Simulation summary

Calculations on the loss of one H atom from adsorbed AlHCl to the Ni(111) surface, leaving AlCl* and H* with RPBE//rev-vdW-DF2 (remark: the saddle is mainly another motion than the bond's breaking) yield an activation barrier from the adsorbed reactant of 0.08 eV. With r2SCAN+rVV10, we obtain for polar orthorhombic (Pca21) Hf0.5Zr0.5O2 with Y on 6.25% of the cation sites and compensating vacancies on 1.56% of the O sites ((111) film at +1% biaxial strain, one quasi-random Hf15Zr15Y2O63 cell, lowest unconstrained path found for polarization reversal in 32 formula units) a volume per cation site (at the transition state) of 34.01 Å³ and a calculated band gap (at the transition state) of 4.21 eV. With HSE06 on r2SCAN geometries, we obtain for interstitial Li at the In core of the Lomer edge dislocation in InP in F-43m (Burgers vector 1/2⟨110⟩, line along ⟨110⟩, glide plane (001), core structure: 5/7 ring, one defect per 16.7 Å of line) (remark: the same calculation in r2SCAN missed its lab check in Si; includes the potential of a charged line, which depends on the cell; the crystal between the cell's cores is strongly sheared) a binding energy to the dislocation (positive if they attract, charge +1) of 0.50 eV. With a mean-field microkinetic model on r2SCAN+rVV10//rev-vdW-DF2 (worse than guessing on published processes), we obtain for thermal AB-cycle ALD of CoSi (A = CoH(PF₃)₄, B = SiH₃N(CH₃)₂) on Co/Si-terminated CoSi(100) (doses: 10 Pa for 2 s then 100 Pa for 10 s, with 5 s purges) (remark: this model missed its lab check; growth from the precursor alone may be false; saturation is unsure, as dense layers rebuild the surface; the slab's lower magnetic state isn't used; no growth of CoSi, with solid C favoured; that may be false, as this functional puts deposition too far uphill) a net Co growth per cycle (100 °C) of 0.00 atoms/nm², a net Si growth per cycle (100 °C) of 0.00 atoms/nm², a net Co growth per cycle (200 °C) of 0.00 atoms/nm², a net Si growth per cycle (200 °C) of 0.00 atoms/nm², a net Co growth per cycle (300 °C) of 0.00 atoms/nm² and a net Si growth per cycle (300 °C) of 0.00 atoms/nm². With B3LYP-D4/C-PCM, we obtain for the third transition state in the aqueous cleavage of the Si-N bond of Si(NH2)2(OH)-NHSiH3 (a cluster model of silicon nitride) by water (helped by H2PO4⁻) (3 further explicit waters, etchant at 1 mol/L, associative path; at this point: Si-O forms) a Si-N distance (bond to the leaving group) of 1.735 Å, a magnitude of the imaginary frequency of 77 cm-1, a Si-O distance (forming bond) of 2.637 Å and an angle between the forming bond and the bond to the leaving group of 175 degrees. Calculations on the Hf_Nb defect at the (112̄0) 180° domain wall in R3c LiNbO₃ (Y-type wall, q = -1, defect at (0, 0, 0) in the rhombohedral cell of the paraelectric parent, 82 Å² of wall per defect) with r2SCAN+rVV10 (remark: not checked against measurements; uncorrected for its images' field, which can attract the wall) yield a barrier for the wall to step through the defect (easier direction) of 0.153 eV, a barrier for the wall to step through the defect (harder direction) of 0.153 eV, a highest overall climb for the wall to pass the defect (easier direction) of 0.304 eV and a highest overall climb for the wall to pass the defect (harder direction) of 0.305 eV. With ωB97M(2)//PBE0-D3(BJ), we obtain for the gas-phase reaction SiH4 → SiH2 + H2 (remark: the same calculation in ωB97M-V missed its lab check) an activation enthalpy at 298 K (one step) of 243.5 kJ/mol. With r2SCAN+rVV10, we obtain for HfCl4 adsorbed on a full inhibitor layer of aniline (bound by aniline → C6H6N* + ½ H2; 1.9 per nm²) on clean ruthenium (0001) surface (cell footprint 1.57 nm²) (remark: not checked against measurements) a molecular adsorption energy (negative if bound) of -3.33 eV. With rev-vdW-DF2, we obtain for cyclo[CH(SiH)CHCHCHCH](ads) → C5H5(ads) + SiH(ads) over Si-terminated TaSi₂ (101̄2) (remark: this method missed its lab check) an activation barrier from the adsorbed reactant of 0.69 eV. Calculations on a germanium substitutional on selenium in wurtzite CdSe (each chemical potential set to the energy per atom of the pure element) with HSE06 (remark: not checked against measurements) yield a formation energy with Fermi level in mid gap of 3.78 eV, a most stable charge with Fermi level in mid gap of 2 e, a formation energy with Fermi level at valence band top (charge +4) of 1.55 eV, a formation energy with Fermi level at valence band top (charge +2) of 2.19 eV, a formation energy with Fermi level at valence band top (charge 0) of 3.95 eV and a formation energy with Fermi level at valence band top (charge -1) of 5.21 eV. Calculations on the 18 Ga atoms in amorphous In-Ga-Zn oxide (In:Ga:Zn = 2:1:1) (defect-free, quenched sample 2) with LAK on r2SCAN geometries (remark: such values missed their lab check; a learned potential made the glass) yield a mean size of the quadrupole coupling C_Q of ⁷¹Ga (over all) of 15.8 MHz, a mean size of the quadrupole coupling C_Q of ⁷¹Ga (over the 12 bonded to 4 O) of 17.2 MHz and a mean size of the quadrupole coupling C_Q of ⁷¹Ga (over the 6 bonded to 5 O) of 13.1 MHz. With PBEsol, we obtain for C in Fd-3m (in shear on (110) along [001], other stresses relaxed) (remark: not checked against measurements) an engineering shear strain at the peak stress of 21 %. Calculations on CCHCH₂O adsorbed on the Pt(111) surface with rev-vdW-DF2 yield a net Bader charge on the adsorbate of -0.46 e, a work function change on adsorption (one adsorbate per 1.29 nm²) of -0.46 eV and a highest harmonic wavenumber of the adsorbate of 3018 cm-1. Calculations on the reaction Si-C + NH3 → Si-NH2 + H-C of one molecule with one Si-C bond in hydrogenated amorphous silicon carbonitride (SiCN:H) with 39% H (modelled as Si36N22C28H54) (at one 1.96 Å bond picked for a low transition state, with the attacked Si bonded to 1 N and 3 C, and the leaving C to 1 H and 3 Si at angles of 102°, 111° and 121° to the bond) with r2SCAN on r2SCAN+rVV10 geometries (remark: not checked against measurements; the glass is a bond-switching model) yield an energy of the molecule beside the bond before it reacts (relative to the free gas and the empty glass) of -0.14 eV. With RPBE//PBE0-D3(BJ), we obtain for the gas-phase reaction AlH2(iPr-amd) → AlH(CH3CH(CH3)NC(CH2)NCH(CH3)CH3) + H2 (iPr-amd: N,N'-diisopropylacetamidinate) (remark: the same calculation in ωB97M-V missed its lab check on main-group barriers) an activation enthalpy at 298 K (one step) of 201.6 kJ/mol. With RPBE on r2SCAN geometries, we obtain for Ru migration by the interstitial mechanism in Ta in P42/mnm (remark: not checked against measurements; activation energies built on it missed their lab check) a migration barrier (along [001]) of 1.19 eV and a migration barrier (in all three dimensions) of 1.23 eV.